Q: What does DFT (r2SCAN) give for ScIrSi (Pnma)?
A: The modulus of rigidity is 98 GPa and the modulus of elasticity is 249 GPa.

Q: What does r²SCAN+rVV10 give for ScTe (P4/nmm)?
A: The modulus of rigidity is 34 GPa and the modulus of elasticity is 87 GPa.

Q: What does DFT (r2SCAN) give for Ti3 W2 Zn1 (P4/mmm, #123)?
A: The modulus of rigidity is 41 GPa and the modulus of elasticity is 114 GPa.

Q: What does DFT (r2SCAN) give for Al1 Gd3 Mg2 O12 Si2 (I4<sub>1</sub>/acd, #142)?
A: The modulus of rigidity is 92 GPa and the modulus of elasticity is 233 GPa.

Q: What does r²SCAN+rVV10 give for mercuric iodate (Pca2<sub>1</sub>, #29)?
A: The modulus of rigidity is 20 GPa and the modulus of elasticity is 52 GPa.

Q: What does DFT (r2SCAN) give for Ba16 Ga8 Nb7 O48 Ta1 (Fm-3m, #225)?
A: The modulus of rigidity is 92 GPa and the modulus of elasticity is 234 GPa.

Q: What does DFT (r2SCAN) give for Hf1 O4 Pt1 (Pmn2<sub>1</sub>, #31)?
A: The modulus of rigidity is 101 GPa and the modulus of elasticity is 264 GPa.

Task: estimate the DFT (r2SCAN) result for CaLa2CeN4 (C2/m).
Answer: modulus of rigidity 62 GPa and modulus of elasticity 160 GPa

Task: estimate the DFT (r2SCAN) result for Al4 C4 Li1 Lu1 (P-3m1, #164).
Answer: modulus of rigidity 107 GPa and modulus of elasticity 246 GPa

Q: What does r²SCAN+U give for WBO3 (P6322)?
A: The modulus of rigidity is 82 GPa and the modulus of elasticity is 216 GPa.

Q: What does DFT (r2SCAN) give for In6 S6 Sc1 Se2 (Fm-3m, #225)?
A: The modulus of rigidity is 15.1 GPa and the modulus of elasticity is 41.8 GPa.

Task: estimate the r²SCAN+rVV10 result for Ag3 Cs1 La2 Te5 (Cmcm, #63).
Answer: modulus of rigidity 18 GPa and modulus of elasticity 46 GPa

Q: What does r²SCAN+rVV10 give for O2 Pr1 Rb1 (R-3m, #166)?
A: The modulus of rigidity is 43 GPa and the modulus of elasticity is 110 GPa.

Task: estimate the DFT (PBEsol) result for La2 Sb4 Zn1 (P-4m2, #115).
Answer: modulus of rigidity 33 GPa and modulus of elasticity 84 GPa

Task: estimate the r²SCAN+rVV10 result for Ge1 Te4 Zn2 (I-4, #82).
Answer: modulus of rigidity 23 GPa and modulus of elasticity 57 GPa

Task: estimate the DFT (r2SCAN) result for Cs2 O4 Ti1 Zn1 (I-4, #82).
Answer: modulus of rigidity 18 GPa and modulus of elasticity 49 GPa

Task: estimate the DFT (r2SCAN) result for Cu1 H2 Pd4 (I4/m, #87).
Answer: modulus of rigidity 33 GPa and modulus of elasticity 93 GPa

Q: What does DFT (r2SCAN) give for Sn4Sb (R-3m)?
A: The modulus of rigidity is 24 GPa and the modulus of elasticity is 61 GPa.

Task: estimate the DFT (r2SCAN) result for NiCu3Be4 (I4/mmm).
Answer: modulus of rigidity 81 GPa and modulus of elasticity 209 GPa

Q: What does DFT (r2SCAN) give for CaPr2YZn2 (P4/mmm)?
A: The modulus of rigidity is 20 GPa and the modulus of elasticity is 51 GPa.

Task: estimate the r²SCAN+rVV10 result for Au1 Ba2 P1 (Fm-3m, #225).
Answer: modulus of rigidity 25 GPa and modulus of elasticity 64 GPa

Task: estimate the DFT (r2SCAN) result for Al1 Be6 Cu1 Li1 (P3m1, #156).
Answer: modulus of rigidity 113 GPa and modulus of elasticity 253 GPa

Q: What does r²SCAN+U give for Cu3Ga2VO6 (C2/m)?
A: The modulus of rigidity is 56 GPa and the modulus of elasticity is 151 GPa.

Task: estimate the DFT (r2SCAN) result for calcium metaborate (P6<sub>3</sub>, #173).
Answer: modulus of rigidity 89 GPa and modulus of elasticity 227 GPa